Computed values

orthorhombic copper germanate (space group Pmma, no. 51), 2D slab, 2 layers by LDA (remark: not the ground state; doubtful) → electron work function 6.73 eV
TaSn2S4Se2 (space group C2/m, no. 12), 2D slab, 1 layer by rVV10 → electron work function 5.56 eV
ZrS2, P substituting for S in a sheet, 1 in 24 by r²SCAN → electron work function 6.70 eV
CoNiCuAl2 (space group P3m1), (11-20) surface, 3.9 Å film by r²SCAN+rVV10 → electron work function 4.56 eV
Ti2Pd3 (space group Cmcm, no. 63), (100)-oriented surface, 21.1 Å film by GGA-PBEsol → electron work function 4.86 eV
TiAg2 (space group P6/mmm, no. 191), (10-11)-oriented surface, 11.1 Å film by optB86b-vdW → electron work function 4.49 eV
Sc2Pd2Ge (space group C2/c, no. 15), (110)-oriented surface, 9.5 Å film by GGA-PBEsol → electron work function 3.13 eV
IrPt3Sb8 (space group R-3, no. 148), (0001)-oriented surface, 11.2 Å film by GGA-PBEsol → electron work function 4.52 eV
HfZrN2 (space group P63/mmc), (11-20) surface, 7.9 Å film by GAM → electron work function 3.44 eV
CoNi2Te2 (space group Ibam), (110) surface, 10.3 Å film by GGA-PBEsol → electron work function 4.42 eV
Sr2IrGa2 (space group C2/m), (010) surface, 4.3 Å film by HISS → electron work function 2.07 eV
BaInTeO6 (space group P312, no. 149), (11-20)-oriented surface, 5.5 Å film by GGA-PBEsol → electron work function 7.10 eV
tungsten diboride (WB2) (space group R-3m, no. 166), (11-20)-oriented surface, 11.7 Å film by GGA-PBEsol → electron work function 4.50 eV
ScZr2Co (space group Pnma, no. 62), (001)-oriented surface, 8.5 Å film by r²SCAN+rVV10 → electron work function 3.99 eV
Zr3S2Se4, neutral Se vacancy (site 2 of 2) in a sheet, 27-atom cell by r²SCAN (remark: doubtful) → electron work function 4.92 eV
Y2ZrAs3 (space group I4/mmm, no. 139), (110)-oriented surface, 11.3 Å film by HSE → electron work function 3.47 eV
RuNi2Cu2 (space group R-3m), (11-20) surface, 6.4 Å film by HSE (remark: doubtful) → electron work function 4.25 eV
TiZrTaSe6 (space group R3, no. 146), 2D slab, 2 layers by rVV10 → electron work function 5.21 eV
HfNb2IrO8 (space group Cmmm, no. 65), (010)-oriented surface, 10.2 Å film by HSEsol (remark: doubtful: the run may have ended in a false, metastable or unconverged electronic or spin state) → electron work function 4.44 eV
Y4Ag2InGa (space group R-3m), (11-20) surface, 5.1 Å film by HSE → electron work function 3.51 eV
FePd5, (010) film, about 11 Å thick, with Pt for the outermost Pd by r²SCAN → electron work function 5.36 eV
Fe6Co5Ni, (10-10)-cut slab, about 10 Å thick ({211} on the underlying cubic axes), with Ru for the outermost Fe by GGA-PBEsol (remark: doubtful: the cells may differ in a second way, such as a distortion that only some of them made, so their differences needn't come from the stated change) → electron work function 4.61 eV
Sc6S5 (space group C2/m, no. 12), (110)-oriented surface, 10.3 Å film by r²SCAN+D3(BJ) → electron work function 2.91 eV
TaPt (space group P4/mmm, no. 123), (110)-oriented surface, 17.8 Å film by BEEF-vdW → electron work function 4.66 eV